With RPBE ΔSCF on r²SCAN+rVV10 geometries, we obtain for a surface Ru atom (bonded to O and 9 Ru, and to Pt of the adsorbate; 1.1 Å below the adsorbate-free surface's top heavy atom; one of 3 alike) beside intact adsorbed Pt(MeCp)Me3 on Ru(0001), with a quarter layer of O in hcp hollows (2×2) (coverage 0.99 per nm²) (remark: its lab check passed, but had no case like this; partly dissociated, with a bond stretched by over 18%) a Ru 3d5/2 binding energy (referenced to the Fermi level, calibrated to one measured line) of 280.09 eV and a Ru 3d5/2 core-level shift with respect to the substrate line of 0.10 eV.